First-principles data

Compound  Space group  Case  Method  DOS near EF (about ±0.4 eV) [states/eV per atom]
BaAg₂  No. 74  fixed BaZn₂ cell  rVV10  0.455